NaSr2Cu3As3 (P-62m, hexagonal) was studied in r²SCAN+rVV10, where its shear elastic modulus equals 35.2 GPa and its elastic modulus (E) equals 88.9 GPa.